{"formula": "Fm-3m BaF2(110) on R-3m RbErS2(10-14)", "xc": "r2SCAN+rVV10", "work of separation per unit area [J/m2]": 0.703, "smallest cross-interface atomic separation [Å]": 2.31, "interfacial dipole energy [eV]": -2.14}
{"formula": "Ag(100) [Fm-3m]/SrZrO3(010) [Pnma] stack", "xc": "r2SCAN+rVV10", "remark": "this method failed a lab check: work of separation", "work of separation per unit area [J/m2]": 1.08}
{"formula": "SnO2(100) covered by Cu(001)", "xc": "r2SCAN+rVV10", "remark": "this method failed a lab check: a work of adhesion's change between two substrates", "interface separation energy [J/m2]": 1.39, "work of adhesion (lesser of the work of separation and twice the metal surface energy) [J/m2]": 1.39, "equilibrium wetting angle θeq [°]": 108}
{"formula": "Fd-3m Ti2C(100) on F-43m ScNiSb(100)", "xc": "r2SCAN+rVV10", "remark": "this method failed a lab check: work of separation", "work of separation per unit area [J/m2]": 2.31}
{"formula": "BeSiN2(010) [Pna21]/La2O2S(0001) [P-3m1] stack", "xc": "r2SCAN+rVV10", "work of separation per unit area [J/m2]": 2.41, "smallest cross-interface atomic separation [Å]": 1.67, "interfacial dipole energy [eV]": 2.40}
{"formula": "ZnSe(110) [F-43m]/Li2S(110) [Fm-3m] stack", "xc": "r2SCAN+rVV10", "work of separation per unit area [J/m2]": 1.10, "smallest cross-interface atomic separation [Å]": 2.39, "interfacial dipole energy [eV]": 1.27}
{"formula": "Cr(110) [Im-3m]/CdS(110) [F-43m] stack", "xc": "r2SCAN+rVV10", "remark": "this method failed a lab check: work of separation", "work of separation per unit area [J/m2]": 2.20}
{"formula": "AuSn(10-10) [P63/mmc]/CaS(100) [Fm-3m] stack", "xc": "r2SCAN+rVV10", "remark": "this method failed a lab check: work of separation", "work of separation per unit area [J/m2]": 0.455}
{"formula": "LiBr(100) [Fm-3m]/KNdTe2(0001) [R-3m] stack, lattice match 2", "xc": "r2SCAN+rVV10", "work of separation per unit area [J/m2]": 0.163, "smallest cross-interface atomic separation [Å]": 3.35, "interfacial dipole energy [eV]": 0.398}
{"formula": "CaF2(111) [Fm-3m]/AlP(111)B [F-43m] stack, lattice match 3", "xc": "r2SCAN+rVV10", "work of separation per unit area [J/m2]": 0.875, "smallest cross-interface atomic separation [Å]": 1.73, "interfacial dipole energy [eV]": -0.587}
{"formula": "LaAlO3(11-20) [R-3c]/Te(10-10) [P3121] stack", "xc": "r2SCAN+rVV10", "work of separation per unit area [J/m2]": 0.366, "smallest cross-interface atomic separation [Å]": 2.99, "interfacial dipole energy [eV]": 0.178}
{"formula": "Fe(110) [Im-3m]/GaF3(10-14) [R-3c] stack", "xc": "r2SCAN+rVV10", "remark": "this method failed a lab check: work of separation", "work of separation per unit area [J/m2]": 1.53}